r2SCAN+rVV10 predicts that a surface Hf atom (bonded to 6 O, and to O of the adsorbate; 1.9 Å below the adsorbate-free surface's top heavy atom) beside reacted hexafluoroacetylacetone (enol) (split into C5HF6O2 (on Hf) and H (on O)) on hydroxylated monoclinic HfO$_2$($\bar{1}$11) slab carrying 2.3 terminal OH groups, 2.3 bridging OH groups and 2.3 H$_2$O molecules per square nanometer of surface (coverage 0.76 per nm²) (remark: other products may be lower) has a shortest Hf-O bond distance of 2.03 angstrom, a distance from Hf to its farthest bonded O neighbor of 2.36 angstrom and a hafnium–oxygen bond distance to the adsorbate of 2.27 angstrom.